Calculations on GaINiO6 [P-31c, No. 163] with r2SCAN meta-GGA yield an in-plane (ab) electron effective mass of 0.39 m0 and an electron mass parallel to the c-axis of 0.45 m0. Calculations on As2La6S3Sb [C2/m, No. 12] with r2SCAN+rVV10 yield a shortest La–S bond length of 2.95 Å, a shortest La–As bond length of 3.03 Å and a shortest La–Sb bond length of 3.14 Å. Calculations on F12TcTl2Zn3 [R-3m, No. 166] with r2SCAN meta-GGA yield a mh* (ab plane) of 29 m0 and a c-axis hole effective mass of 14 m0. With r2SCAN meta-GGA, we obtain for MgO6Rh2Ru [R3, No. 146] an electron DOS mass mde of 2.6 m0, an effective density of states for electrons at T = 300 K of 1e+20 cm^-3, a CB1–CB2 separation within the CBM spin channel of 0.31 eV, a separation between the spin-up and spin-down conduction band minima of 0.98 eV, a hole mass of 4.8 m0 and a density of states effective mass of holes of 5.5 m0. With r2SCAN meta-GGA, we obtain for AuGaLa [Pnma, No. 62] an unscreened Drude ħω_p of 3.25 eV, a smallest principal Drude plasma energy ħω_p of 3.07 eV, a lowest-energy plasmon of 12.57 eV, a total solar absorptance of an opaque surface of 45 %, a visible light transmittance of a 10 nm film of 26 % and a width of the hyperbolic region of 0.00 eV. With r2SCAN meta-GGA, we obtain for BaLa2O5Pt [P4/mbm, No. 127] a Ba 5p electron count per atom (filled states) of 5.9, a barium 5p band centre (filled states only, valence band top at zero) of -12.26 eV, a La 5d electron count per atom (filled states) of 1.2, a lanthanum 5d band centre (filled states only, valence band top at zero) of -3.28 eV, a La 4f electron count per atom (filled states) of 0.2 and a lanthanum 4f band centre (filled states only, valence band top at zero) of -2.29 eV. Calculations on La2O7SbY [Imma, No. 74] with r2SCAN shifted to the HSE06 gap yield a RI at 589 nm (along a) of 1.98, a refractive index n along [010] at λ = 589 nm of 1.99 and a refractive index for 589 nm light polarised parallel to the c-axis of 1.99. With r2SCAN meta-GGA, we obtain for Ba2SrZn3 [P4/mmm, No. 123] an atomic volume of 32.2 Å^3/atom. Calculations on Ta4Ti [R-3m, No. 166] with r2SCAN meta-GGA yield a d(log moment)/d(log volume) of 9.93 and a bulk modulus B of 179 GPa. Calculations on Al2Ti3Zn2 [Cmmm, No. 65] with r2SCAN meta-GGA yield an avg. Bader charge (Ti) of 0.92 e, an avg. Bader charge (Zn) of -0.88 e and an avg. Bader charge (Al) of -0.50 e. Calculations on ReRuV2 [P4/mmm, No. 123] with r2SCAN meta-GGA yield a λ at the reflectance dip of 560 nm and a R at the reflectance dip of 59 %. With r2SCAN meta-GGA, we obtain for CaCu2La2 [P4/mbm, No. 127] an avg. Bader charge (Ca) of 0.91 e, an avg. Bader charge (La) of 1.00 e and an avg. Bader charge (Cu) of -1.45 e. With r2SCAN+U+rVV10, we obtain for Cu2F6Pt [C2/c, No. 15] a transport spin polarization of 49 %. With r2SCAN meta-GGA, we obtain for AgAl6 [R-3m] a CIELAB lightness L* of 95, an a* (CIELAB colour) of -1, a b* of 0.00 and a CIELAB chroma C* of 1. With r2SCAN meta-GGA, we obtain for Au2Ga2HfZr [P-6m2, No. 187] a shortest Au–Ga bond length of 2.56 Å, a shortest Hf–Ga bond length of 2.87 Å and a shortest Zr–Au bond length of 2.90 Å. With r2SCAN+U+rVV10, we obtain for CaCr2F12 [P-1, No. 2] a shear elastic modulus of 10.1 GPa, a Young's modulus of 25.7 GPa, a Poisson coefficient of 0.28, a volumetric mass density of 3.17 g/cm3, a bulk modulus B of 18.2 GPa and a universal anisotropic index of 2.4.